fluorite-type PtAl2 [Fm-3m], (311) surface, 10.7 Å film by DFT (PBE) (remark: doubtful: it includes the strain energy of another functional's geometry) => surface energy γ 1.67 J/m2
CsCl-type HfOs(110), 11.4 Å thin film by r2SCAN meta-GGA (remark: doubtful: it includes the strain energy of another functional's geometry) => surface energy γ 2.85 J/m2
Co2Cu(001) [P2/m, #10], 12.1 Å thin film by DFT (PBE) (remark: doubtful: it includes the strain energy of another functional's geometry) => surface energy γ 1.91 J/m2
gold diantimonide(001) [Pa-3, #205], 6.7 Å thin film by PET-OMat-S (machine-learned potential) => surface energy γ 0.39 J/m2
YTaSi2(010) [Pmc21, #26], 5.3 Å thin film by RPBE (remark: doubtful: it includes the strain energy of another functional's geometry) => surface energy γ 1.32 J/m2
RuCoSi2(001) [P21, #4], 4.6 Å thin film by DFT (PBEsol) => surface energy γ 2.19 J/m2
PtNiSi2(010) [Pmn21, #31], 16.2 Å thin film by PW91 (remark: doubtful: it includes the strain energy of another functional's geometry) => surface energy γ 1.71 J/m2
hafnium titanate(001) [P2/c, #13], 5.1 Å thin film by MACE-MPA-0+D3(BJ) (machine-learned potential) => surface energy γ 1.29 J/m2
CdHgSSe(11-20) [P3m1, #156], 8.4 Å thin film by SCAN (remark: doubtful: it includes the strain energy of another functional's geometry) => surface energy γ 0.25 J/m2
LiAgF4(001) [P21/c, #14], 12.1 Å thin film by DFT (PBEsol) => surface energy γ 0.19 J/m2
Si2CGe(11-20) [R3m, #160], 6.9 Å thin film by DFT (PBEsol) (remark: doubtful: it includes the strain energy of another functional's geometry) => surface energy γ 0.74 J/m2
La2YScO6 [Cm], (010) surface, 5.6 Å film by DFT-LDA => surface energy γ 1.29 J/m2
rock-salt rubidium hydride(110), 12.6 Å thin film by optB86b-vdW => surface energy γ 0.35 J/m2
SrSnP(100) [P4/nmm, #129], 6.5 Å thin film by r2SCAN meta-GGA (remark: doubtful: it includes the strain energy of another functional's geometry) => surface energy γ 0.74 J/m2
B19 MgCd(110), 6.9 Å thin film by PET-OMat-S (machine-learned potential) => surface energy γ 0.62 J/m2
Na4TlCl4Br(11-20) [R-3m, #166], 8.1 Å thin film by DFT (PBEsol) => surface energy γ 0.27 J/m2
ZrCuSi2 [P4/nmm], (100) surface, 3.7 Å film by r2SCAN meta-GGA (remark: doubtful: it includes the strain energy of another functional's geometry) => surface energy γ 1.76 J/m2
MgZnSe2 [R3m], (11-20) surface, 10.2 Å film by DFT-LDA (remark: doubtful: it includes the strain energy of another functional's geometry) => surface energy γ 0.53 J/m2
monoclinic gallium oxide(100), 6.0 Å thin film by DFT-LDA (remark: doubtful: it includes the strain energy of another functional's geometry) => surface energy γ 0.77 J/m2
NaMoO2(11-20) [R-3m, #166], 5.6 Å thin film by RPBE (remark: doubtful: it includes the strain energy of another functional's geometry) => surface energy γ 0.57 J/m2
Al2AsSb(11-20) [R3m, #160], 4.2 Å thin film by LAK (remark: doubtful: it includes the strain energy of another functional's geometry) => surface energy γ 0.56 J/m2
LiZn3 [P63/mmc], (0001) surface, 4.4 Å film by PET-OMat-S (machine-learned potential) => surface energy γ 0.67 J/m2
Co [Fm-3m], (110) surface, 8.6 Å film by WC (remark: doubtful: it includes the strain energy of another functional's geometry) => surface energy γ 2.87 J/m2 [measured: Co (Fm-3m): mean surface energy = 1.95 J/m² (solid-vapour, near melting point)]
cesium iodide(110) [Fm-3m, #225], 5.4 Å thin film by PBE+D3(BJ) (remark: doubtful: it includes the strain energy of another functional's geometry) => surface energy γ 0.19 J/m2